{"compound": "α-cristobalite SiO2(101) with 4.9 single silanols per nm²", "system": "reaction O-GaEt2* + H2O2 → O-GaEt(OOH)* + C2H6 (co-reactant's ligand exchange; following O-H* + GaEt3 → O-GaEt2* + C2H6; the grafted Ga is bonded to one O and one OH of the surface), 1.63 nm² cell", "method": "RPBE//r²SCAN+rVV10", "remark": "r2SCAN+rVV10 missed its lab check on barriers", "activation barrier (from the adsorbed state) [eV]": 1.29, "transition-state energy (relative to the separated reactants) [eV]": 0.91, "reverse barrier (from the adsorbed products) [eV]": 1.47}